Calculations on Co4Ga3Ge (P4/mmm) with PBEsol+DMFT yield a max. long-lived d moment (PM state) of 0.308 μB, a largest equal-time local magnetic moment of any d shell of 1.381 μB and a quasiparticle mass renormalization of 1.581.
Calculations on ZrVW2N2 (#38) with PBEsol+DMFT yield a max. long-lived d moment (PM state) of 0.195 μB, a largest equal-time local magnetic moment of any d shell of 1.799 μB and a quasiparticle mass renormalization of 1.113.
With PBEsol+DMFT, we obtain for MnCoP4 (#10) (at the lattice parameters of MnRuP4) a max. long-lived d moment (PM state) of 0.814 μB, a largest equal-time local magnetic moment of any d shell of 1.982 μB and a quasiparticle mass renormalization of 1.831.
Calculations on CaRh2GaSi (#107) (10 GPa) with PBEsol+DMFT yield a max. long-lived d moment (PM state) of 0.013 μB, a largest equal-time local magnetic moment of any d shell of 1.124 μB and a quasiparticle mass renormalization of 1.036.
Calculations on MoWGe4 (Cmmm) (at 9 GPa) with PBEsol+DMFT yield a max. long-lived d moment (PM state) of 0.094 μB, a largest equal-time local magnetic moment of any d shell of 1.696 μB and a quasiparticle mass renormalization of 1.036.
With PBEsol+DMFT, we obtain for Mn2FeCoHfZrSi4 (#3) a max. long-lived d moment (PM state) of 2.354 μB and a largest equal-time local magnetic moment of any d shell of 2.796 μB.
Calculations on CoCu2In2 (#156) (at the lattice parameters of CoAu2In2) with PBEsol+DMFT yield a max. long-lived d moment (PM state) of 0.855 μB, a largest equal-time local magnetic moment of any d shell of 1.567 μB and a quasiparticle mass renormalization of 2.020.
With PBEsol+DMFT, we obtain for TiTaC (#11) a max. long-lived d moment (PM state) of 0.129 μB, a largest equal-time local magnetic moment of any d shell of 1.546 μB and a quasiparticle mass renormalization of 1.085.
Calculations on Co4GaAl2Sn (#47) with PBEsol+DMFT yield a max. long-lived d moment (PM state) of 0.341 μB, a largest equal-time local magnetic moment of any d shell of 1.367 μB and a quasiparticle mass renormalization of 1.631.
With PBEsol+DMFT, we obtain for Mg3Mn3Se4Te2 (#156) (at the lattice parameters of Mg3Zn3Se4Te2) a max. long-lived d moment (PM state) of 4.806 μB and a largest equal-time local magnetic moment of any d shell of 4.826 μB.
Calculations on PtNiSi (#131) with PBEsol+DMFT yield a max. long-lived d moment (PM state) of 0.047 μB, a largest equal-time local magnetic moment of any d shell of 0.983 μB and a quasiparticle mass renormalization of 1.139.
With PBEsol+DMFT, we obtain for CoAl2 (#225) a max. long-lived d moment (PM state) of 0.120 μB, a largest equal-time local magnetic moment of any d shell of 1.305 μB and a quasiparticle mass renormalization of 1.253.
With PBEsol+DMFT, we obtain for Pd3In (#221) (uniaxially strained by -1% along [001]) a max. long-lived d moment (PM state) of 0.035 μB, a largest equal-time local magnetic moment of any d shell of 0.677 μB and a quasiparticle mass renormalization of 1.056.
With PBEsol+DMFT, we obtain for MnCu2Ga (#225) a max. long-lived d moment (PM state) of 3.445 μB and a largest equal-time local magnetic moment of any d shell of 3.596 μB.
With PBEsol+DMFT, we obtain for MoIr (#123) a max. long-lived d moment (PM state) of 0.020 μB, a largest equal-time local magnetic moment of any d shell of 1.754 μB and a quasiparticle mass renormalization of 1.070.
Calculations on MoIn (P21/m) with PBEsol+DMFT yield a max. long-lived d moment (PM state) of 0.126 μB, a largest equal-time local magnetic moment of any d shell of 1.784 μB and a quasiparticle mass renormalization of 1.128.
With PBEsol+DMFT, we obtain for TaRu2In (#225) a max. long-lived d moment (PM state) of 0.000 μB, a largest equal-time local magnetic moment of any d shell of 1.461 μB and a quasiparticle mass renormalization of 1.153.
Calculations on Cu2RhAl3 (#65) with PBEsol+DMFT yield a max. long-lived d moment (PM state) of 0.000 μB, a largest equal-time local magnetic moment of any d shell of 1.078 μB and a quasiparticle mass renormalization of 1.025.
Calculations on TiSiTaC3 (#44) with PBEsol+DMFT yield a max. long-lived d moment (PM state) of 0.071 μB, a largest equal-time local magnetic moment of any d shell of 1.498 μB and a quasiparticle mass renormalization of 1.034.
Calculations on NbPtAl2 (#123) (uniaxially strained by -0.75% along [001]) with PBEsol+DMFT yield a max. long-lived d moment (PM state) of 0.120 μB, a largest equal-time local magnetic moment of any d shell of 1.709 μB and a quasiparticle mass renormalization of 1.083.
With PBEsol+DMFT, we obtain for TaVCu6Zn4 (I4/mmm) (at 5 GPa) a max. long-lived d moment (PM state) of 0.512 μB, a largest equal-time local magnetic moment of any d shell of 1.958 μB and a quasiparticle mass renormalization of 1.169.
With PBEsol+DMFT, we obtain for Cs2NbOF5 (I4mm) a max. long-lived d moment (PM state) of 0.031 μB and a largest equal-time local magnetic moment of any d shell of 1.261 μB.
With PBEsol+DMFT, we obtain for PdPtF6 (#148) (uniaxially strained by +1% along [0001]) a max. long-lived d moment (PM state) of 1.766 μB and a largest equal-time local magnetic moment of any d shell of 1.835 μB.
With PBEsol+DMFT, we obtain for LuCoH6 (#166) (+1.5% equibiaxial strain in (0001)) a max. long-lived d moment (PM state) of 0.000 μB and a largest equal-time local magnetic moment of any d shell of 1.234 μB.